DFT results

| compound | space group | case | theory | remark | isotropic ²⁷Al hyperfine coupling a [MHz] | axial ²⁷Al hyperfine coupling b (A∥ = a + 2b) [MHz] |
|---|---|---|---|---|---|---|
| alpha-Al2O3 | R-3c | Ru on Al's site, charge -2, spin 1/2, about C1 symmetry, nucleus: Al with 6 O at 1.75 to 2.02 Å, 3.53 Å from the atom with the most spin | PBEsol on HSE06 geometries | this charge is never the stable one; the isotropic part lacks core polarization | 15.4 | 0.73 |
| wurtzite AlN | P63mc | Hf on Al's site next to Hf on Al's site, charge 0, spin 1, about Cs symmetry, nucleus: Al with 4 N at 1.84 to 1.90 Å, 3.19 Å from the atom with the most spin, mean of 2 alike | PBEsol on HSE06 geometries | the ground state is unsure; the isotropic part lacks core polarization | 24.2 | 1.25 |